Within r²SCAN+U, F6InMoSr (space group P-31c, no. 163) is found to have an In quadrupolar coupling magnitude of 23.8 MHz, a highest zero-field quadrupole resonance frequency of the In nuclei of 3.97 MHz, a principal EFG component V_zz at the Mo site of 2.39 ×10²¹ V/m², an EFG asymmetry (Mo) of 0.00, a Mo quadrupolar coupling magnitude of 1.27 MHz and a highest zero-field quadrupole resonance frequency of the Mo nuclei of 0.381 MHz.